Calculated properties

According to r2SCAN+rVV10, trigonal Sn₃Pb₃Se₅Te (P3m1, #156) (remark: doubtful: it includes the strain energy of another functional's geometry) has a formation energy per atom of -0.52 eV atom⁻¹.
According to AM05, cubic Fe₃Pt (Pm-3n, #223) (120° spin configuration) has a density of states within about 0.2 eV of the Fermi energy of 1.305 states/eV per atom, a largest atomic spin magnetic moment of 2.498 Bohr magnetons and a ΔE vs. the FM-start solution of 165.9 meV per Fe atom. When Fe3Pt (ordered fcc, Pm-3m) is measured, the ordered moment is 2.7 μB (for Fe).
At the TM level, tetragonal CdHgTiSe₄ (I-4, #82) shows a formation energy per atom of -0.55 eV atom⁻¹.
At the GGA-PBEsol level, Sr3Ga2Cu2O5Se2 (I4/mmm) (+1% uniaxial strain along [100]) shows an atomic volume of 14.8 Å3/atom.
According to GGA-PBEsol, tetragonal Mn₈Cr (I4/mmm, #139) (fixed V₈Cr cell) (remark: doubtful) has a mean NN distance of 2.516 Å and a d_avg (Mn site to first-shell neighbours) of 2.656 Å.
At the r²SCAN level, stannite Cu₂CdSnTe₄ (+2% uniaxial deformation along [110]) (remark: doubtful: the gap is so narrow that the bands may be crossed or inverted) shows a theoretical energy band gap of 0.11 eV.
At the r²SCAN level, trigonal Co₂NiAg₃ (P3m1, #156) (biaxially strained by +2% in the (0001) plane) shows a density of states within about 0.2 eV of the Fermi energy of 0.719 states/eV per atom, a spin polarization near E_F of -60.74 % and a largest atomic spin magnetic moment of 2.030 Bohr magnetons.
At the r²SCAN level, hexagonal LiO (P63/mmc) (-1.5% uniaxial strain along [1-100]) shows a median optical transition energy E_med of 10.50 eV, a ΔE vs. the undeformed cell of 1.055 meV atom⁻¹ and a stress along the uniaxial loading direction (positive for tension) of -2.638 GPa.